formula & system & functional & remark & average formation energy per adsorbate at a coverage of 8.7 nm⁻², relative to gas-phase CH4 and H2 [eV] & average formation energy per adsorbate at a coverage of 9.5 nm⁻², relative to gas-phase CH4 and H2 [eV] & average formation energy per adsorbate at a coverage of 10.4 nm⁻², relative to gas-phase CH4 and H2 [eV] \\
\hline
an adlayer of atomic C on Si-terminated NiSi2(111) & 1.15 nm² cell & optB88-vdW//rev-vdW-DF2 & not checked against measurements; the surface itself rearranges & 2.33 & 2.35 & 2.41 \\